Compound	Space group	Case	Theory	Remark	Result
diamond cubic Si	Fd-3m	S on Si's site next to S on Si's site, net spin 1 μB at charge +1 and 0 μB at charge 0	r²SCAN	depends on the cell's size; such values missed their lab check	reorganization energy in charge state +1, from the optimized geometry of charge state 0 0.01 eV; HR factor, q = +1, starting at the q = 0 geometry 0.45; effective vibrational energy ħΩ of the charge +1 state along the +1/0 configuration coordinate 26 meV; reorganization energy in charge state 0, from the optimized geometry of charge state +1 0.01 eV; HR factor, q = 0, starting at the q = +1 geometry 0.44; effective vibrational energy ħΩ of the charge 0 state along the +1/0 configuration coordinate 25 meV
reaction Cu(hfac)2* + H* → Cu(hfac)* + Hhfac* on Cu(111)	-	Hhfac: hexafluoroacetylacetone (enol), hfac: hexafluoroacetylacetonate	harmonic transition-state theory on rev-vdW-DF2	this method missed its lab check on barriers; a lower path, on which other bonds change too, may exist; only an estimate, as no saddle converged	log10 kb (s⁻¹ per site, unit coverages) at 300 °C 6.0